* CuSn4 (Ccce): MACE-MPA-0 (machine-learned potential) volume 25 Å³/atom
* In4AlP3Sb2 (Imm2): r2SCAN volume 28 Å³/atom
* RuO2 (P42/mnm), Cd_Ru, 12.5% Cd doping: PBEsol (remark: doubtful: the average over energy may be far from the value at the Fermi level itself, and can even change the other way) density of states within about 0.4 eV of the Fermi level 0.605 states/eV per atom
* MgLaIr2Ge2 (P-3m1): PET-MAD-S 1.6 (machine-learned potential) (remark: without LO-TO splitting) highest zone-center phonon 318 cm-1
* Ti2TaGe2 (P4/mbm), (100) surface, 6.8 Å film: PET-OMAD-S (machine-learned potential) surface energy 2.4 J/m2
* HfNbMnCo (F-43m): SevenNet-0 (machine-learned potential) volume 15 Å³/atom
* LaPdGaAl (R3m), (11-20) surface, 8.5 Å film: r2SCAN mean distance to the nearest neighbour 2.672 Å, distance between the film's outermost nuclei 6.514 Å, shortest distance between two atoms 2.472 Å
* TiNb2Pt (P42/mmc): HSE06 density of states within about 0.4 eV of the Fermi level 0.553 states/eV per atom
* Co4Pt3Ni (Immm): HISS density of states within about 0.2 eV of the Fermi level 0.270 states/eV per atom, spin polarisation near the Fermi level -36.61 %, largest spin moment on one atom 2.423 μB
* NbTe3 (Cmcm), sheet, 1 layer: r2SCAN work function 5.0 eV
* MoCo3 (Pmmn): r2SCAN lattice constant a 4.085 Å, lattice constant b 5.069 Å, lattice constant c 4.399 Å, density 9.944 g/cm³, mean distance to the nearest neighbour 2.486 Å, shortest distance between two atoms 2.475 Å
* Y4ScP5 (I4/m), neutral O_i, 30-atom cell, μi = μi(pure element): SevenNet-l3i5 (machine-learned potential) formation energy -2.5 eV
* TaPt2Ni (Pmmn): r2SCAN formation energy -0.7 eV/atom
* Ba2Sc2O5 (P4/mmm), Pb_Ba (8-fold site), substitution level 1/8: evGW@r2SCAN calculated widest gap near the Fermi level 3.387 eV, calculated gap between filled and empty levels 3.387 eV
* In2Al2AsSb3 (P3m1), (11-20) face, film thickness 11.0 Å: EV93 ionization potential 4.5 eV
* KHO (P21/c), (010) face, film thickness 3.9 Å: r2SCAN surface energy 0.2 J/m2
* Ru2CuO6 (P42/mnm): MACE-MPA-0 (machine-learned potential) elastic constant C44 45.14 GPa, Poisson's ratio (Hill average) 0.373
* Cd4Zn2Se3Te3 (P3m1), Cu substituting for Cd (site 3 of 4), 1 in 12: r2SCAN+D4+SOC (remark: doubtful: it includes the strain energy of another functional's geometry) substitution energy 1.1 eV
* NbCo3 (R-3m): SevenNet-l3i5 (machine-learned potential) shear modulus (Hill average) 59.33 GPa, Young's modulus (Hill average) 163.5 GPa, elastic constant C11 309.5 GPa, elastic constant C12 188.9 GPa, elastic constant C13 171.8 GPa, elastic constant C33 321.8 GPa
* Cd2Hg2STe3 (Pmm2), As_Te (site 1 of 3), substitution level 1/12: r2SCAN lattice constant a 4.513 Å, lattice constant b 4.479 Å, lattice constant c 12.75 Å, mean distance from the doped site to its 4 nearest neighbours 2.584 Å, change in volume per atom -1.613 %
* Sr2Rh3Sb4 (Fmmm), (001) surface, 19.9 Å film: r2SCAN+SOC density of states within about 0.2 eV of the Fermi level 0.537 states/eV per atom
* HfVGe (P4/nmm), (100) face, film thickness 3.7 Å: PBEsol surface energy 2.5 J/m2
* Ta4Cr, (100) surface slab, roughly 7 Å in thickness, a {210} face of the cubic parent, outermost tantalum substituted with vanadium: PBEsol mean distance to the nearest neighbour 2.573 Å, height between the outermost atoms 5.887 Å, distance from a replaced site to the nearest atom of the rest of the film 2.554 Å
* SrLa2Ag2Al7 (C2/m), neutral Va_Al (6-fold site), supercell of 36 atoms: OFR2 density of states within about 0.4 eV of the Fermi level 0.480 states/eV per atom